First-principles data

When rhombohedral Y8AsTe4Se3 [R-3m, rhombohedral] is calculated with r2SCAN+rVV10, the volume is 26 Å³/atom. We ran r²SCAN on ScZrAl [I4mm] and found that its quadrupole coupling size (Zr) is 12.2 MHz, its highest NQR line (Zr) is 3.65 MHz, its field gradient Vzz (Al) is -1.83 ×10²¹ V/m², its field gradient's asymmetry (Al) is 0.00, its quadrupole coupling size (Al) is 6.48 MHz and its highest NQR line (Al) is 1.94 MHz. We ran r²SCAN on CuInO3 [R3m] and found that its mean Bader basin volume (Cu) is 9.1 Å³, its mean Bader basin volume (In) is 11.6 Å³ and its mean Bader basin volume (O) is 11.9 Å³. When monoclinic Mg7Sm4Ge6 [C2/m, monoclinic] is calculated with r²SCAN, the elastic constant (C11) is 127 GPa, the elastic constant (C12) is 39.2 GPa, the elastic constant (C13) is 24.6 GPa, the elastic constant (C22) is 134 GPa, the elastic constant (C23) is 39.9 GPa and the elastic constant (C33) is 125 GPa. When Al2CrO5 [Cmcm] is calculated with r2SCAN+U, the field gradient Vzz (Al) is -1.76 ×10²¹ V/m², the field gradient's asymmetry (Al) is 0.39, the quadrupole coupling size (Al) is 6.25 MHz, the highest NQR line (Al) is 1.82 MHz, the field gradient Vzz (Cr) is -8.55 ×10²¹ V/m² and the field gradient's asymmetry (Cr) is 0.99. We ran r²SCAN on monoclinic dimolybdenum phosphide (Mo2P) [P2_1/m, monoclinic] and found that its shear modulus is 133 GPa, its Young's modulus is 337 GPa, its Poisson ratio is 0.27, its density is 8.32 g/cm³, its hydrostatic bulk modulus is 241 GPa and its universal anisotropy index is 0.27. We ran r2SCAN+rVV10 on triclinic C18H16Cl2N4O2S2 [P-1, triclinic] and found that its elastic constant (C11) is 24.6 GPa, its elastic constant (C12) is 8.9 GPa, its elastic constant (C13) is 5.5 GPa, its elastic constant (C22) is 35.6 GPa, its elastic constant (C23) is 16.1 GPa and its elastic constant (C33) is 18.2 GPa. When orthorhombic Cr2CdSeS3 [Imm2, orthorhombic] is calculated with r²SCAN, the energy above hull is 8 meV/atom, the cohesive energy is 3.74 eV/atom and the density is 4.61 g/cm³. When rhombohedral Mo3TiK2O12 [R-3m, rhombohedral] is calculated with r²SCAN, the electron effective mass is 1.40 m_e. When monoclinic V5RbS8 [Cm, monoclinic] is calculated with r²SCAN, the Curie temperature is 259 K, the mean field temperature is 564 K, the Curie Weiss temperature is 356 K, the magnon bandwidth is 290 meV, the spin wave stiffness is 762 meV Å² and the exchange stiffness is 2.3 pJ/m. We ran r²SCAN on Ba2LaRh [R3m] and found that its unscreened plasma energy of free electrons is 1.85 eV, its least unscreened plasma energy over polarisations is 1.77 eV, its lowest plasmon is 8.60 eV, its sunlight absorbed by an opaque piece is 50 %, its daylight through a 10 nm film is 38 % and its width of hyperbolic range is 0.00 eV. When triclinic Ta2AuF12 [P-1, triclinic] is calculated with r2SCAN+rVV10, the energy above hull is 19 meV/atom, the cohesive energy is 5.05 eV/atom, the density is 6.14 g/cm³ and the formation energy with spin-orbit coupling is -2.977 eV/atom.